First-principles data

DFT (PBEsol) run on Ti2N2O in I4/mmm finished: calculated bandgap = 0.5 eV
HSEsol run on SrPtSiGe2 in #42 finished: calculated bandgap = 0.0 eV
r2SCAN-L run on ScHf2N2 in #71 finished: calculated bandgap = 0.0 eV
hybrid DFT (HSE06) run on Co9CuPd2 in #71 (remark: doubtful: the cell isn't fully relaxed) finished: calculated bandgap = 0.0 eV